{"formula": "GaTe", "case": "2D sheet", "xc": "revTPSS", "mh* (harmonic average over directions) [m0]": 1.954}
{"formula": "Pb3Sn2Se2Te3", "sg": "I4mm", "xc": "PBE", "remark": "doubtful: the gap is so narrow that the bands may be inverted", "mh* (harmonic average over directions) [m0]": 0.150}